First-principles data

At the r²SCAN level, half-Heusler ThNiSn (temperature: 300) shows a lattice thermal conductivity along the most conductive direction at 300 K (BTE, r2SCAN) of 6.58 W/(m K), a mean κ_lat at 300 K with no phonon–isotope scattering (r2SCAN phonon BTE) of 6.68 W/(m K), a four-phonon scattering fraction for heat-carrying modes at 300 K from the Boltzmann transport equation with r2SCAN of 7.4 %, a thermal-conductivity-weighted median phonon mean free path at 300 K from r2SCAN BTE calculations of 28.9 nm, an a-axis lattice thermal conductivity at 300 K (r2SCAN, phonon BTE) of 6.58 W/(m K) and a phonon thermal conductivity along b at 300 K from r²SCAN Boltzmann transport calculations of 6.58 W/(m K).